Calculated properties

Ga₁₀Si₂O₁₉ (Cmc2₁), (001) face / r²SCAN (remark: may be polar) / surface energy per unit area 1.28 J/m2
α-zirconium, (112̄3) face / r²SCAN / surface energy per unit area 1.93 J/m2 [experiment: Zr (α (hcp), P63/mmc): mean surface energy = 1.9 J/m²]